| compound | space group | case | theory | calculated band gap [eV] |
|---|---|---|---|---|
| rhombohedral AuCsF2 | R-3m, #166 | with the lattice vectors of CsAgF2 | r²SCAN+D3(BJ) | 0.72 |
| tetragonal ZnLaPt2 | P4/mmm, #123 | - | vdW-DF | 0.00 |